| Formula | Symmetry | Theory | Result |
|---|---|---|---|
| monoclinic Cl8PbPuTl2 | P2/m | r2SCAN+rVV10 | nearest-neighbour Pu–Cl distance 2.56 Å; nearest-neighbour Pb–Cl distance 2.83 Å; nearest-neighbour Tl–Cl distance 3.00 Å |
| orthorhombic CsLaSe3Zn | Cmcm | r2SCAN+rVV10 | nearest-neighbour Zn–Se distance 2.43 Å; nearest-neighbour La–Se distance 2.98 Å; nearest-neighbour Cs–Se distance 3.63 Å |
| rhombohedral Ru9V2W | R3m | r²SCAN | nearest-neighbour V–Ru distance 2.60 Å; shortest Ru–Ru bond length 2.63 Å; nearest-neighbour W–Ru distance 2.64 Å |
| RbK2CrCl6 | P21/c | r2SCAN+U+rVV10 | nearest-neighbour Cr–Cl distance 2.36 Å; nearest-neighbour K–Cl distance 3.07 Å; nearest-neighbour Rb–Cl distance 3.13 Å |
| HgV2Se4 | C2/m | r2SCAN+rVV10 | nearest-neighbour V–Se distance 2.46 Å; shortest Hg–Hg bond length 3.36 Å |
| CaCuSb2 | P4/nmm | r²SCAN | nearest-neighbour Cu–Sb distance 2.61 Å; shortest Sb–Sb bond length 3.08 Å; nearest-neighbour Ca–Sb distance 3.25 Å |
| YZnSn | P63/mmc | r²SCAN | nearest-neighbour Zn–Sn distance 2.68 Å; nearest-neighbour Y–Zn distance 2.95 Å; nearest-neighbour Y–Sn distance 3.17 Å |
| Ti3Ge | Cmcm | r²SCAN | nearest-neighbour Ti–Ge distance 2.74 Å; shortest Ti–Ti bond length 2.76 Å |